Task: estimate the HISS result for the (001) surface of Co2Cu2Al [I4/mmm] (14.2 Å film) (remark: doubtful: it includes the strain energy of another functional's geometry).
Answer: specific surface energy 0.8 J m-2